compound, symmetry, system, functional, mean density of states in a window of roughly ±0.4 eV centred on EF [states/eV per atom]
PdAl, P213, "Mg substituting for Pd, 25% Mg", GGA-PBEsol, 0.264